Computed values

Formula, Space group, Case, Theory, Remark, Result, expt.
CsCdAs3O6, R3, -, MACE-MPA-0 (machine-learned potential), -, enthalpy of formation -1.41 eV/atom, -
MnFe3CoNi3, Imm2, -, MACE-MPA-0 (machine-learned potential), -, bulk modulus K 152 GPa, -
ZrTi3B2, P-1, -, vdW-DF-cx, -, N(E) within ~0.4 eV of E_F 0.800 states/eV per atom, -
In2AlPAs2, P-3m1, -, r2SCAN, -, enthalpy of formation -0.17 eV/atom, -
Ag2CoSnS4, I-4, "biaxial ε_∥ = +0.5%, (001) plane", PBEsol+DMFT, -, calculated E_gap 1.07 eV, -
TiZr2S5Se, Cm, -, r2SCAN+rVV10, -, strong-absorption onset (α = 10 μm⁻¹) 1.425 eV; optical reflectance for 589 nm light 39.96 %; RI at 589 nm 3.590; extinction coefficient at 589 nm 1.687; RI at 193 nm 1.956; extinction coefficient at 193 nm 1.906, -
Ca2Au5Al2, P4/mmm, "biaxial ε_∥ = -0.5%, (100) plane", SG4, -, volume per atom 19.7 A^3/atom, -
wolframite-type MgWO4, P2/c, -1.5% axial strain in the [010] direction, r2SCAN, doubtful, hole eff. mass (directional harmonic avg.) 2.382 mₑ, -
Fe3Co4, R3, -, EAM (force field), -, Hill-averaged shear modulus G_H 44.91 GPa; isotropic Young's modulus in the Voigt–Reuss–Hill (VRH) scheme 122.6 GPa; c11 254.6 GPa; c12 114.2 GPa; c13 85.12 GPa; c33 282.9 GPa, -
Cs2SnCl5Br, I4mm, -, LDA, doubtful, hole eff. mass (directional harmonic avg.) 1.368 mₑ, -
BaRuSbO6, P312, -, HSE12s, -, maximum local spin moment 2.258 μ_B, -
Ge3Bi2Te6, R3m, "+1.5% [11-20] uniaxial strain, lateral dimensions fixed", HSE06, -, calculated E_gap 0.00 eV, unstrained Ge3Bi2Te6 (R-3m): band gap = 0.24 eV (0 K)
Cs5AuO2Se, P4/mmm, -, MVS, -, average electron effective mass 1.03 mₑ, -
B19 TiAu, Pmma, "+1.5% [010] uniaxial strain, lateral dimensions fixed", r2SCAN, -, magnetization M 0.59 μB/atom, -
SnPtS4, P2/c, -, MVS, -, hole eff. mass (directional harmonic avg.) 0.941 mₑ, -
Sc2MnVO6, R3, -, PBEsol, -, volume per atom 10.7 A^3/atom, -
ScTiNO2, Imma, -, MACE-MPA-0 (machine-learned potential), -, enthalpy of formation -2.58 eV/atom, -
RbK2Cu3As2, R-3m, -, PBEsol, -, c13 19.29 GPa; c33 49.34 GPa; c44 18.38 GPa; VRH Poisson's ratio 0.274; longitudinal sound velocity v_l (polycrystalline) 3.285 km/s; shear sound speed (polycrystalline) 1.832 km/s, -
CdSnN2, I-42d, -, MACE-MPA-0 (machine-learned potential), -, enthalpy of formation 0.21 eV/atom, -
NiAg5, Cmmm, -, PET-OMat-S (machine-learned potential), without LO-TO splitting, top zone-centre optical mode 176 cm-1, -
Mn4N, Pm-3m, "+3% biaxial strain in the (110) plane, other dimensions held", LDA, doubtful, N(E) within ~0.2 eV of E_F 1.002 states/eV per atom; spin polarization near E_F 57.36 %; maximum local spin moment 2.908 μ_B; MAE (positive for easy axis) -0.008 meV atom⁻¹; K_MCA (> 0 for an easy axis) -0.118 MJ/m³; local orbital moment on the most magnetic species 0.022 μ_B, "Mn4N (Pm-3m): magnetic anisotropy constant = 0.11 MJ/m³ (uniaxial, perpendicular easy axis, 10 nm epitaxial film on SrTiO3); unstrained Mn4N (Pm-3m): ordered moment = 0.9 μB (for Mn, face-centre site)"
Mo4Te5S3, Cm, "[001], [010] shear strain component = +3%", r2SCAN+rVV10, -, mean nearest-neighbour distance 2.529 Å; minimum first-shell coordination distance d_min of Te 2.687 Å; first-shell Te bond distance (max.) 2.748 Å, -
PbCdSe2, P3m1, at 6 GPa, HSE06, -, calculated E_gap 1.08 eV, -
Co3P2O8, P-1, -, HSE06, doubtful: the cell isn't fully relaxed, magnetization M 0.69 μB/atom, -